Calculated properties

| formula | space group | theory | result |
|---|---|---|---|
| Mg30NiMnO32 | P4/mmm, tetragonal | r²SCAN+U | valence-band effective DOS at 300 K 7.9e+20 per cm³; spacing between the uppermost valence band and the next one of like spin 0.00 eV; energy distance to the opposite-spin VBM 1.45 eV |
| Ni3(PO4)2 | Cmce, orthorhombic | r²SCAN+U | valence-band effective DOS at 300 K 1.4e+20 per cm³; spacing between the uppermost valence band and the next one of like spin 0.06 eV; energy distance to the opposite-spin VBM 0.09 eV |
| Rb2CuVCl6 | P-3m1, trigonal | r²SCAN+U+rVV10 | valence-band effective DOS at 300 K 1.1e+21 per cm³; spacing between the uppermost valence band and the next one of like spin 0.00 eV; energy distance to the opposite-spin VBM 0.11 eV |
| KMnScF6 | P-31c | r²SCAN+U | valence-band effective DOS at 300 K 2.2e+21 per cm³; spacing between the uppermost valence band and the next one of like spin 0.00 eV |
| higher manganese silicide Mn4Si7 | - | r²SCAN | valence-band effective DOS at 300 K 2.9e+20 per cm³; spacing between the uppermost valence band and the next one of like spin 0.00 eV; energy distance to the opposite-spin VBM 0.00 eV |
| La2CrSbO7 | Imma, orthorhombic | r²SCAN+U | valence-band effective DOS at 300 K 3.8e+19 per cm³; spacing between the uppermost valence band and the next one of like spin 0.43 eV; energy distance to the opposite-spin VBM 1.24 eV |
| Li2PuF8 | C2/m, monoclinic | r²SCAN | valence-band effective DOS at 300 K 2.5e+20 per cm³; spacing between the uppermost valence band and the next one of like spin 0.08 eV; energy distance to the opposite-spin VBM 0.60 eV |
| CsRbOs2O8 | C2/m | r²SCAN+rVV10 | valence-band effective DOS at 300 K 6.6e+20 per cm³; spacing between the uppermost valence band and the next one of like spin 0.00 eV |